DFT results

ωB97X-D3(BJ) run on reactant complex of the gas-phase reaction Hf(CH3O)3Cp + Si(NH2)4 → Hf(CH3O)2(NH2)Cp + Si(NH2)3(OCH3), singlet; second reactant: a molecular model of an amino group; surface modeled: silicon nitride finished: Hf–O separation for the bond that undergoes scission in the reaction = 2.08 Å, hafnium-oxygen bond order from Mayer analysis for the bond that the reaction breaks = 0.81, Si–N separation for the bond that undergoes scission in the reaction = 1.76 Å, silicon-nitrogen bond order from Mayer analysis for the bond that the reaction breaks = 1.02, Hf-N internuclear distance for the bond formed in going from reactants to products = 2.41 Å, Hf-N MBO (bond formed on reaction) = 0.36
ωB97X-D3(BJ) run on gas-phase reaction Hf(CH3)2Cp2 + HOSiH2OSiH2OH → Hf(OSiH2OSiH2OH)(CH3)Cp2 + CH4, second reactant: a molecular model of a pair of neighbouring silanols; surface modeled: silica finished: r_Hf–O (new bond in product 1) = 1.98 Å, Mayer bond order of the first product's new hafnium–oxygen bond = 0.94, first product's Hirshfeld charge on hafnium = 0.59 e, interatomic distance R(H-C) of the newly created bond in the second product = 1.10 Å, Mayer bond order of the second product's new hydrogen–carbon bond = 1.00
ωB97X-D3(BJ) run on the gas-phase reaction HfCl4 + SiH3OH → Hf(OSiH3)Cl3 + HCl, second reactant: a molecular model of a lone silanol, in its smallest model; surface modeled: silica finished: r_Hf–O (new bond in product 1) = 1.90 Å, Mayer bond order of the first product's new hafnium–oxygen bond = 1.11, first product's Hirshfeld charge on hafnium = 0.74 e, interatomic distance R(H-Cl) of the newly created bond in the second product = 1.28 Å, Mayer bond order of the second product's new hydrogen–chlorine bond = 0.99
B3LYP-D4/C-PCM run on first intermediate in the aqueous cleavage of the Hf-O bond of Hf(OH)3-OHf(OH)3 (a cluster model of HfO2) by acetic acid, 3 further explicit waters, etchant at 1 mol/L, a path on which the metal first binds the new group; at this point: with the bond whole and a new group other than water on the metal finished: hafnium–oxygen separation along the bond to the leaving group = 2.183 Å
B3LYP-D4/C-PCM run on third transition state for Hf–O bond cleavage in Hf(OH)3-OHf(OH)3 (HfO2 cluster model) by H2SO4 in water, 3 further explicit waters, etchant at 1 mol/L, its parts already together, a path on which the metal first binds the new group; at this point: Hf-O breaks finished: hafnium–oxygen separation along the bond to the leaving group = 3.138 Å, modulus of the imaginary frequency ωi = 65 1/cm
B3LYP-D4/C-PCM run on the third intermediate in the aqueous cleavage of the Hf-O bond of Hf(OH)2F-OHf(OH)3 (a cluster model of HfO2) by H2O2 (keeping its O-O bond), 3 further explicit waters, etchant at 1 mol/L, a path on which the metal first binds the new group; at this point: with the bond whole and a new group other than water on the metal finished: hafnium–oxygen separation along the bond to the leaving group = 2.350 Å
ωB97X-D3(BJ) run on gaseous Hf(OMe)3⁻, singlet, anion of: trimethoxohafnium finished: center–ligand internuclear distance R(Hf–O) = 1.955 Å, angle subtended at Hf by two O atoms = 120 degrees
ωB97X-D3(BJ) run on gas-phase reaction HfI4 + C6H5OH → Hf(OC6H5)I3 + HI, second reactant: a molecular model of a phenolic hydroxyl; surface modeled: an oxidised carbon mask, or a resist finished: r_Hf–O (new bond in product 1) = 1.88 Å, Mayer bond order of the first product's new hafnium–oxygen bond = 1.14, first product's Hirshfeld charge on hafnium = 0.53 e, interatomic distance R(H-I) of the newly created bond in the second product = 1.61 Å, Mayer bond order of the second product's new hydrogen–iodine bond = 0.99
ωB97X-D3(BJ) run on the gas-phase reaction HfCp2Cl2 + B(OH)(OSiH3)2 → Hf(OB(OSiH3)2)CpCl2 + CpH, second reactant: a molecular model of boron's hydroxyl; surface modeled: silica finished: r_Hf–O (new bond in product 1) = 1.94 Å, Mayer bond order of the first product's new hafnium–oxygen bond = 0.99, first product's Hirshfeld charge on hafnium = 0.65 e, interatomic distance R(H-C) of the newly created bond in the second product = 1.11 Å, Mayer bond order of the second product's new hydrogen–carbon bond = 0.92
ωB97X-D3(BJ) run on gas-phase reaction HfCp2Cl2 + C6H5OH → Hf(OC6H5)CpCl2 + CpH, second reactant: a molecular model of a phenolic hydroxyl; surface modeled: an oxidised carbon mask, or a resist finished: r_Hf–O (new bond in product 1) = 1.93 Å, Mayer bond order of the first product's new hafnium–oxygen bond = 1.05, first product's Hirshfeld charge on hafnium = 0.62 e, interatomic distance R(H-C) of the newly created bond in the second product = 1.11 Å, Mayer bond order of the second product's new hydrogen–carbon bond = 0.92
ωB97X-D3(BJ) run on the product complex of the gas-phase reaction Hf(CH3O)3Cp + C6H5OH → Hf(OC6H5)(CH3O)2Cp + CH3OH, singlet; second reactant: a molecular model of a phenolic hydroxyl; surface modeled: an oxidised carbon mask, or a resist finished: Hf–O separation for the bond that undergoes scission in the reaction = 2.35 Å, hafnium-oxygen bond order from Mayer analysis for the bond that the reaction breaks = 0.34, H–O separation for the bond that undergoes scission in the reaction = 3.47 Å, hydrogen-oxygen bond order from Mayer analysis for the bond that the reaction breaks = 0.00, Hf-O internuclear distance for the bond formed in going from reactants to products = 2.02 Å, Hf-O MBO (bond formed on reaction) = 0.85
ωB97X-D3(BJ) run on the gas-phase reaction Hf(N(CH3)2)3Cp + C6H5OH → Hf(OC6H5)(N(CH3)2)2Cp + HN(CH3)2, second reactant: a molecular model of a phenolic hydroxyl; surface modeled: an oxidised carbon mask, or a resist finished: r_Hf–O (new bond in product 1) = 1.99 Å, Mayer bond order of the first product's new hafnium–oxygen bond = 0.92, first product's Hirshfeld charge on hafnium = 0.65 e, interatomic distance R(H-N) of the newly created bond in the second product = 1.01 Å, Mayer bond order of the second product's new hydrogen–nitrogen bond = 0.98
ωB97X-D3(BJ) run on product complex of the gas-phase reaction Hf(CH3O)3Cp + HOSiH2OSiH2OH → Hf(OSiH2OSiH2OH)(CH3O)2Cp + CH3OH, singlet; path: direct proton transfer from the second OH; second reactant: a molecular model of a pair of neighbouring silanols; surface modeled: silica finished: Hf–O separation for the bond that undergoes scission in the reaction = 2.37 Å, hafnium-oxygen bond order from Mayer analysis for the bond that the reaction breaks = 0.33, H-O distance (shorter bond that the reaction breaks) = 1.82 Å, H-O Mayer bond order (shorter bond that the reaction breaks) = 0.09, H-O distance (longer bond that the reaction breaks) = 3.31 Å, H-O Mayer bond order (longer bond that the reaction breaks) = 0.00
ωB97X-D3(BJ) run on gaseous Hf(OH), name: hydroxohafnium finished: Hf–O distance = 1.884 Å
ωB97X-D3(BJ) run on gaseous HfOBr2⁻, doublet, anion of: dibromooxohafnium finished: Hf–O distance = 1.773 Å, center–ligand internuclear distance R(Hf–Br) = 2.595 Å, angle subtended at Hf by two Br atoms = 125 degrees, bond angle ∠(Br–Hf–O) = 114 degrees
ωB97X-D3(BJ) run on gas-phase reaction HfCpCl3 + C6H5OH → Hf(OC6H5)Cl3 + CpH, second reactant: a molecular model of a phenolic hydroxyl; surface modeled: an oxidised carbon mask, or a resist finished: r_Hf–O (new bond in product 1) = 1.89 Å, Mayer bond order of the first product's new hafnium–oxygen bond = 1.10, first product's Hirshfeld charge on hafnium = 0.72 e, interatomic distance R(H-C) of the newly created bond in the second product = 1.11 Å, Mayer bond order of the second product's new hydrogen–carbon bond = 0.92
B3LYP-D4/C-PCM run on second TS in the Hf-O bond-breaking reaction of the HfO2 model cluster Hf(OH)3-OHf(OH)3 with HF2⁻(aq), 1 further explicit water, etchant at 1 mol/L, a path on which the metal first binds the new group; at this point: Hf-F forms finished: hafnium–oxygen separation along the bond to the leaving group = 2.000 Å, modulus of the imaginary frequency ωi = 90 1/cm, forming Hf–F bond distance = 3.124 Å, angle of the bond being formed to the leaving-group bond = 75 degrees
ωB97X-D3(BJ) run on the product complex of the gas-phase reaction Hf(CH3O)(MeCp)2(CH3) + B(OH)(OSiH3)2 → Hf(OB(OSiH3)2)(MeCp)2(CH3) + CH3OH, singlet; second reactant: a molecular model of boron's hydroxyl; surface modeled: silica finished: Hf–O separation for the bond that undergoes scission in the reaction = 3.97 Å, hafnium-oxygen bond order from Mayer analysis for the bond that the reaction breaks = 0.03, H–O separation for the bond that undergoes scission in the reaction = 2.82 Å, hydrogen-oxygen bond order from Mayer analysis for the bond that the reaction breaks = 0.00, Hf-O internuclear distance for the bond formed in going from reactants to products = 2.00 Å, Hf-O MBO (bond formed on reaction) = 0.83
ωB97X-D3(BJ) run on HfI4 + HOSiH2OSiH2OH → Hf(OSiH2OSiH2OH)I3 + HI transition state (gas phase), singlet path, step 1 of 2; path: proton relay through the neighboring OH; second reactant: a molecular model of a pair of neighbouring silanols; surface modeled: silica finished: Hf-O internuclear distance for the bond formed in going from reactants to products = 1.98 Å, Hf-O MBO (bond formed on reaction) = 0.83, H-I internuclear distance for the bond formed in going from reactants to products = 2.12 Å, H-I MBO (bond formed on reaction) = 0.37, H-O internuclear distance for the bond formed in going from reactants to products = 0.99 Å, H-O MBO (bond formed on reaction) = 0.85
ωB97X-D3(BJ) run on transition state of the gas-phase reaction Hf(CH3O)(MeCp)2(CH3) + Si(NH2)4 → Hf(NHSi(NH2)3)(MeCp)2(CH3) + CH3OH, singlet path; second reactant: a molecular model of an amino group; surface modeled: silicon nitride finished: breaking hafnium–oxygen bond distance = 2.41 Å, Mayer bond order for the Hf-O bond being cleaved = 0.42, breaking hydrogen–nitrogen bond distance = 1.37 Å, Mayer bond order for the H-N bond being cleaved = 0.28, forming Hf–N bond length = 2.26 Å, Mayer bond order of the forming Hf-N bond = 0.74
B3LYP-D4/C-PCM run on the first transition state in the aqueous cleavage of the Hf-O bond of Hf(OH)3-OAl(OH)2(H2O) (a cluster model of doped or mixed HfO2) by HF2⁻, 3 further explicit waters, etchant at 1 mol/L, a path on which the metal first binds the new group; at this point: Hf-F forms finished: hafnium–oxygen separation along the bond to the leaving group = 2.177 Å, modulus of the imaginary frequency ωi = 120 1/cm, forming Hf–F bond distance = 2.903 Å, angle of the bond being formed to the leaving-group bond = 77 degrees
ωB97X-D3(BJ) run on gas-phase reaction Hf(CH3)2Cp2 + Si(OH)(NH2)3 → Hf(OSi(NH2)3)(CH3)2Cp + CpH, second reactant: a molecular model of a silanol on nitride; surface modeled: silicon nitride finished: r_Hf–O (new bond in product 1) = 1.95 Å, Mayer bond order of the first product's new hafnium–oxygen bond = 1.00, first product's Hirshfeld charge on hafnium = 0.68 e, interatomic distance R(H-C) of the newly created bond in the second product = 1.11 Å, Mayer bond order of the second product's new hydrogen–carbon bond = 0.92
B3LYP-D4/C-PCM run on the first transition state in the aqueous cleavage of the Hf-O bond of Hf(OH)3-OHf(OH)3 (a cluster model of HfO2) by HCl, 3 further explicit waters, etchant at 1 mol/L, its parts already together, a path on which the metal first binds the new group; at this point: Hf-Cl forms finished: hafnium–oxygen separation along the bond to the leaving group = 2.162 Å, modulus of the imaginary frequency ωi = 82 1/cm, forming Hf–Cl bond distance = 3.120 Å, angle of the bond being formed to the leaving-group bond = 77 degrees
ωB97X-D3(BJ) run on gaseous Hf(O)H2, name: dihydridooxohafnium finished: Hf–O distance = 1.738 Å, center–ligand internuclear distance R(Hf–H) = 1.883 Å, angle subtended at Hf by two H atoms = 113 degrees, bond angle ∠(H–Hf–O) = 108 degrees
B3LYP-D4/C-PCM run on third transition state in the aqueous cleavage of the Hf-O bond of Hf(OH)3-OTi(OH)3 (a cluster model of doped or mixed HfO2) by HF, 3 further explicit waters, etchant at 1 mol/L, a path on which the metal first binds the new group; at this point: Hf-O breaks finished: hafnium–oxygen separation along the bond to the leaving group = 3.272 Å, modulus of the imaginary frequency ωi = 54 1/cm